Computed values

Within r²SCAN+rVV10, a (101)-oriented intermetallic Nb6MoRu surface (I4/mmm, #139) is found to have an E_surf of 3.06 J/m².

The (101) face of cadmium zinc oxide (CdZn2O3) (Cc, #9) was studied in r²SCAN+rVV10, where its E_surf equals 1.22 J/m².

The (10-11) face of yttrium manganese tin germanide (YMn6Sn4Ge2) (P6/mmm, #191) was studied in r2SCAN, where its E_surf equals 1.05 J/m².

Within r²SCAN+rVV10, a (010)-oriented C6O3N6 surface (P21, #4) is found to have an E_surf of 0.16 J/m².

Within r2SCAN, a (101)-oriented AgInTeS surface (I212121, #24) is found to have an E_surf of 0.33 J/m².

Within r²SCAN+rVV10, a (201)-oriented CClF3 surface (Cmc21, #36) is found to have an E_surf of 0.10 J/m².

Within r2SCAN, the (110) face of magnesium zinc nitride (Mg2ZnN2) (I4/mmm, #139) is found to have an E_surf of 0.72 J/m².

a (001)-oriented intermetallic Rh3ZnAl2 surface (P4/mmm, #123) was studied in r2SCAN, where its E_surf equals 2.14 J/m².